Calculated properties

| crystal | symmetry | system | method | remark | result |
|---|---|---|---|---|---|
| zinc-blende tin carbide(110) | F-43m | 5.3 Å film, hydrogen-capped | HSE06@PBE | - | electron affinity 2.09 eV |
| ScSiGeNbO8 | I-4m2 | - | MACE-MPA-0+D3(BJ) (machine-learned potential) | - | shear modulus (Hill average) 78.46 GPa; Young's modulus (Hill average) 208.9 GPa; elastic constant C11 350.0 GPa; elastic constant C12 95.37 GPa; elastic constant C13 141.3 GPa; elastic constant C33 415.6 GPa |
| ZrSiC2 | P63mc | (10-10) surface, 14.3 Å film | HSE06@PBE | - | ionization energy 3.50 eV |
| ordered Mg0.5Cd0.25Zn0.25Te | P3m1 | neutral missing tellurium atom (next to 4 Mg), 32-atom cell, from the pure elements | PBEsol | doubtful | defect formation energy 3.36 eV |